Simulation summary

| crystal | space group | system | method | remark | result |
|---|---|---|---|---|---|
| TiNbGaC | P-6m2 | - | PBEsol | - | average DOS within approximately ±0.2 eV of the Fermi level 0.309 states/eV per atom; Voigt–Reuss–Hill shear modulus 114.2 GPa; VRH Young's modulus 281.4 GPa; elastic constant C11 323.3 GPa; elastic constant C12 107.2 GPa; elastic constant C13 106.8 GPa |
| FeSbO4 | C2 | - | PBEsol+DMFT | - | calculated energy gap 3.09 eV |
| Ca2SnSiP4 | I-4 | - | PBEsol | - | mean atomic volume 23.2 Å^3/atom |
| AuVTe2 | R-3m, No. 166 | P = 15 GPa | SG4 | doubtful | mean carrier speed at the Fermi energy 2.899 10⁵ m/s |